Calculated properties

| Crystal | Case | Method | Remark | Result |
|---|---|---|---|---|
| N dangling bond (backed by three Ga) near the interface of Si3N4 on the polar faces of Al0.25Ga0.75N | 0.9 Å into the Al0.25Ga0.75N from interface 2, the N face, (000-1), of Al0.25Ga0.75N against Si3N4, total charge 0, reaction: N-H + H′2 → N-H′ + HH′ | r²SCAN+rVV10 | one path at one site in one model; an end point may not be fully relaxed; more than one step, with one saddle converged; not checked against measurements | TS energy vs. isolated neutral passivated site + H2(g) 1.58 eV |
| N dangling bond (backed by three Ga) near the interface of SiO2 on the polar faces of GaN | 1.0 Å into the GaN from interface 2, the N face, (000-1), of GaN against SiO2, total charge 0, reaction: among the atoms of N-H + H′2, a step that breaks H-H and forms N-H and Si-H | r²SCAN+rVV10 | one path at one site in one model; a more direct path may be much lower; not checked against measurements | TS energy vs. isolated neutral passivated site + H2(g) 2.17 eV |
| unsaturated Si bond (backing atoms Ge, Ge, Si) in the vicinity of the boundary between HfO2/SiO2 and Si0.75Ge0.25(001) constrained to the Si in-plane lattice parameter | 0.6 Å into the Si0.75Ge0.25 from interface 4, the lower (001) face of Si0.75Ge0.25 against SiO2, total charge 0, reaction: Si-H + H′2 → Si-H′ + HH′ | HSE06 | one path at one site in one model; more than one step, with one saddle converged; this method missed its lab check | TS energy vs. isolated neutral passivated site + H2(g) 3.19 eV |
| an N dangling bond (backed by three Ga) near the interface of Si3N4 on the polar faces of GaN | 0.8 Å into the GaN from interface 2, the N face, (000-1), of GaN against Si3N4, total charge 0, reaction: N-H + H′2 → N-H′ + HH′ | HISS | one path at one site in one model; more than one step, with one saddle converged; not checked against measurements | TS energy vs. isolated neutral passivated site + H2(g) 2.34 eV |
| silicon dangling bond back-bonded to three silicon atoms near the interface of Al2O3 with Si(001) | 0.9 Å into the Si from interface 1, the upper (001) face of Si against Al2O3, total charge 0, reaction: Si-H + H′2 → Si-H′ + HH′ | r2SCAN | one path at one site in one model; more than one step, with one saddle converged; the same calculation in HSE06 missed its lab check | TS energy vs. isolated neutral passivated site + H2(g) 1.94 eV |
| dangling bond on a silicon atom with two Si and one O nearest neighbors, in the vicinity of the interface of the Si(001)/SiO2/HfO2 stack | 0.5 Å into the Si from interface 4, the lower (001) face of Si against SiO2, total charge 0, reaction: Si-H + H′2 → Si-H′ + HH′ | HISS | one path at one site in one model; the same calculation in HSE06 missed its lab check | TS energy vs. isolated neutral passivated site + H2(g) 2.30 eV; FS energy vs. lone neutral passivated center and H2(g) -0.14 eV |
| O dangling bond (backed by one Si) near the interface of SiO2 on Si(001) | 3.8 Å into the amorphous SiO2 from interface 1, total charge 0, reaction: O-H + H′2 → O-H′ + HH′ | r²SCAN+rVV10 | one path at one site in one model; the same calculation in HSE06 missed its lab check | TS energy vs. isolated neutral passivated site + H2(g) 2.70 eV; FS energy vs. lone neutral passivated center and H2(g) -0.08 eV |
| N dangling bond (backed by two Si) near the interface of Si4O5N2 on Si(001) | 4.6 Å into the amorphous Si4O5N2 from interface 2, total charge 0, reaction: N-H + H′2 → N-H′ + HH′ | r2SCAN | one path at one site in one model; not checked against measurements | TS energy vs. isolated neutral passivated site + H2(g) 3.13 eV; FS energy vs. lone neutral passivated center and H2(g) 0.06 eV |